Computed values

Calculations on gaseous AlCl3(CO) (name: carbonyltrichloroaluminium) with ωB97M-V without VV10//ωB97X-D3(BJ) yield a total dipole moment of 3.03 D.
Calculations on Al substituting for Hf paired with an O vacancy at the 180° domain wall on (010) in polar orthorhombic (Pca2₁) Hf0.5Zr0.5O2 (tetragonal pattern: kept, polar layers: in register, cation order: alternating planes along c, defect charge: +1, positions in nonpolar parent cell: (0, 0, 0) and (-0.25, -0.25, -0.25), O site coordination: 3, wall area per defect: 53 Å²) with LDA on r2SCAN+rVV10 geometries (remark: not checked against measurements; the defect partly reverses its neighbours; uncorrected for its images' field, which can attract the wall) yield an absolute difference in defect energy between the two domains of 0.682 eV.
With HSE, we obtain for V_OH defect (one H inside an O vacancy) in a-In-Ga-Zn-O with In:Ga:Zn = 4:1:1 (3 sites averaged, local shell In3Zn1) (remark: a learned potential made the glass; not checked against measurements; in r2SCAN it would probably ionise first at some sites) a min. single-hop energy barrier for hydroxyl formation from H bound to metal, charge state +1 of 1.19 eV and a minimum single-hop migration barrier of H among metal sites, q = +1 of 1.91 eV.
Calculations on tetragonal (P42/nmc) ZrO2 with Pb on 3.12% of the cation sites and compensating vacancies on 1.56% of the O sites (stress-free, one quasi-random Zr31PbO63 cell) with r2SCAN+rVV10 (remark: this method missed its lab check) yield a total energy relative to the ferroelectric orthorhombic phase (Pca21) of 26.1 meV per formula unit.
With RPBE, we obtain for pseudomorphic Zr/TaC(100) with a clean substrate surface (remark: the same calculation in r2SCAN+rVV10 missed its lab check on wetting) an incremental formation energy per atom of layer 1 vs. unstrained bulk metal (negative values indicate wetting) of -0.23 eV, an incremental formation energy per atom of layer 2 vs. unstrained bulk metal of 0.01 eV, an incremental formation energy per atom of layer 3 vs. unstrained bulk metal of 0.01 eV, a change in surface free energy from the first ML at 0 K, with the metal chemical potential set to the bulk metal of -0.38 J m-2 and a per-atom atomization energy of the first adsorbed monolayer, to free atoms and the bare substrate of 5.89 eV.
With r2SCAN+rVV10, we obtain for ZrCl4 adsorbed on bare monoclinic HfO2(001) (coverage 0.95 per nm², intact) (remark: not checked against measurements; partly dissociated, with a bond stretched by over 18%; the surface is metastable, as it has a lower form; a bond of the surface opens) an energy of adsorption, negative when adsorption is favorable of -4.40 eV.
With r2SCAN+rVV10, we obtain for GeH4 adsorbed on model SiOCH: methylated a-SiO2, 2.8 Si-CH3 nm⁻², 1.4 OH nm⁻² (surface cell area 1.45 nm²) (remark: not checked against measurements; one patch of a glass that a learned potential made; the slab may have a lower form) a molecular ΔE_ads (negative for binding) of -0.29 eV.
With r2SCAN on HSE06 geometries, we obtain for a nitrogen–gallium divacancy (VN–VGa) in GaN (charge +1, spin 1/2, about C1 symmetry, nucleus: N with 3 Ga at 1.85 to 1.87 Å, 3.45 Å from the atom with the most spin, mean of 2 alike) (remark: in a test radical the isotropic part was over 25% off the all-electron value) an isotropic part of the nitrogen-14 hyperfine tensor of 6.56 MHz and a ¹⁴N anisotropic hyperfine constant b (A∥ = a + 2b) of 2.68 MHz.
Calculations on a molybdenum substitutional on niobium (MoNb) in trigonal NNb2 [P-31m] (chemical potentials bounded by the elemental phases or spontaneous vacancy formation, competing compounds not considered) with optB86b-vdW on r2SCAN geometries (remark: not checked against measurements) yield a dissolution energy of Mo from bulk Mo (Nb-rich) of 0.99 eV and a dissolution energy of Mo from bulk Mo (N-rich) of -0.59 eV.
Calculations on a surface Co atom (bonded to 9 Co, and to Cl and Mo of the adsorbate; 0.3 Å above the adsorbate-free surface's top heavy atom) beside the adsorbed product of the step MoO2Cl* → MoO2* + Cl* (earlier: MoO2Cl2 dissociates at its bond to Cl) on pristine Co(0001) (θ = 1.19 nm⁻²) with r2SCAN+rVV10 (remark: the product may have lower forms) yield a shortest Co–Co bond of 2.38 angstrom, a Co-Co bond length (max) of 2.63 angstrom, a substrate–adsorbate bond distance d(Co–Cl) of 2.37 angstrom and a substrate–adsorbate bond distance d(Co–Mo) of 2.77 angstrom.
With r2SCAN ΔSCF, we obtain for a hydrogen–selenium defect pair (H_i–Se_Si) in Si (charge +1, atom: Se with 4 Si at 2.44 to 3.15 Å, part of the defect) (remark: such values missed their lab check, which had only other elements; one k-point can split like atoms by about 0.3 eV; less sure, as charge may have moved towards the hole) a Se 3d BE shift referenced to the selenium-on-silicon defect with charge 0 of 0.53 eV and a final-state contribution to the Se 3d core-level shift relative to Se on the Si site in charge state 0 of 0.24 eV.
With B2GP-PLYP-D3(BJ)//ωB97X-D3(BJ), we obtain for the gas-phase ion-pair formation e⁻ + PhNO2 → Ph⁺ + NO2⁻ + e⁻ (parent molecule: nitrobenzene) (remark: not checked against measurements) a thermochemical onset at 0 K of 9.10 eV.